We ran LDA on Pt3Tl (Pm-3m) and found that its volume per atom is 16.1 Å³ per atom. We ran PBEsol on half-Heusler LiZnN (uniaxial strain ε = +0.5% along [111]) and found that its elastic strain energy is 0.107 meV atom⁻¹ and its uniaxial stress (tension positive) is 0.937 GPa. When ZnSiN2 (R3m) is calculated with r2SCAN+D4, the reciprocal of the direction-averaged inverse hole effective mass is 0.690 m_e. We ran rVV10 on Pt2S3Se (Pm) and found that its volume per atom is 19.8 Å³ per atom.